Fe2Co3Pd4 [#12] by EAM (force field) => G_H 55.74 GPa, E_VRH 151.9 GPa, isotropic Poisson ratio (VRH) 0.362, longitudinal sound velocity v_l (polycrystalline) 5.054 km s⁻¹, S-wave velocity of the polycrystalline material 2.349 km s⁻¹, Debye temperature derived from elastic moduli 334.6 K
L12 Pd3Sn [Pm-3m] by DFT (PBEsol) => G_H 67.12 GPa, E_VRH 179.0 GPa, C11 245.5 GPa, C12 145.6 GPa, C44 81.78 GPa, isotropic Poisson ratio (VRH) 0.333
ordered GaSb0.25As0.75 [#186], on the lattice of Ga4SbP3 by DFT (PBEsol) => G_H 40.40 GPa, E_VRH 106.2 GPa, C11 154.7 GPa, C12 72.57 GPa, C13 54.31 GPa
TiNiPb [#216], on the lattice of TiPtPb by DFT (PBEsol) => G_H 39.28 GPa, E_VRH 96.47 GPa, C11 116.4 GPa, C12 30.44 GPa, C44 36.98 GPa
Sr3SnGe5P6 [#8] by PET-OMat-S (machine-learned potential) => G_H 30.77 GPa, E_VRH 74.74 GPa, isotropic Poisson ratio (VRH) 0.214, longitudinal sound velocity v_l (polycrystalline) 4.396 km s⁻¹, S-wave velocity of the polycrystalline material 2.650 km s⁻¹, Debye temperature derived from elastic moduli 304.5 K
Ti2NbSn [#63] by MACE-MPA-0 (machine-learned potential) => G_H 58.76 GPa, E_VRH 153.5 GPa, isotropic Poisson ratio (VRH) 0.306, longitudinal sound velocity v_l (polycrystalline) 5.446 km s⁻¹, S-wave velocity of the polycrystalline material 2.878 km s⁻¹, Debye temperature derived from elastic moduli 365.6 K
Sr2Ir4InGe3 [P-4m2] by PET-OMat-S (machine-learned potential) => G_H 40.97 GPa, E_VRH 109.8 GPa, C11 156.3 GPa, C12 85.60 GPa, C13 94.66 GPa, C33 164.3 GPa
FeV2InN [#123], on the lattice of FeCo2InN by PET-OMat-S (machine-learned potential) => G_H 107.0 GPa, E_VRH 282.8 GPa, C11 489.0 GPa, C12 174.8 GPa, C13 165.6 GPa, C33 393.9 GPa
Hf3Rh [#63] by PET-OMat-S (machine-learned potential) => G_H 35.71 GPa, E_VRH 97.73 GPa, isotropic Poisson ratio (VRH) 0.368, longitudinal sound velocity v_l (polycrystalline) 3.587 km s⁻¹, S-wave velocity of the polycrystalline material 1.637 km s⁻¹, Debye temperature derived from elastic moduli 202.8 K
In3ScO6 [#148], on the lattice of Y3ScO6 by MACE-MPA-0 (machine-learned potential) => G_H 46.58 GPa, E_VRH 119.7 GPa, C11 162.0 GPa, C12 66.87 GPa, C13 63.11 GPa, C33 130.3 GPa
Mn4Fe2PbGa [#115] by SevenNet-l3i5 (machine-learned potential) (remark: not the ground state; doubtful: it relaxed to a cell whose proportions differ from the given one's by over 8%) => G_H 45.00 GPa, E_VRH 116.7 GPa, C11 126.9 GPa, C12 105.2 GPa, C13 67.32 GPa, C33 130.1 GPa
Hg5ZnS4Te2 [#156] by GAM => G_H 10.43 GPa, E_VRH 28.55 GPa, C11 46.54 GPa, C12 32.73 GPa, C13 24.91 GPa, C33 69.89 GPa
FeRhAu [P4/nmm] by MACE-MPA-0 (machine-learned potential) => G_H 50.41 GPa, E_VRH 136.7 GPa, C11 237.7 GPa, C12 88.58 GPa, C13 141.7 GPa, C33 207.7 GPa
InGeS3 [P-31m] by PET-OMAD-S+D3(BJ) (machine-learned potential) => G_H 26.51 GPa, E_VRH 66.21 GPa, C11 136.9 GPa, C12 36.21 GPa, C13 10.89 GPa, C33 54.46 GPa
ZrPt6Cu [#123] by EAM (force field) => G_H 38.88 GPa, E_VRH 109.5 GPa, C11 242.0 GPa, C12 188.1 GPa, C13 181.7 GPa, C33 222.8 GPa
Pd2PtCu5 [#65] by PET-OMat-S (machine-learned potential) => G_H 46.11 GPa, E_VRH 126.2 GPa, isotropic Poisson ratio (VRH) 0.368, longitudinal sound velocity v_l (polycrystalline) 4.411 km s⁻¹, S-wave velocity of the polycrystalline material 2.017 km s⁻¹, Debye temperature derived from elastic moduli 285.7 K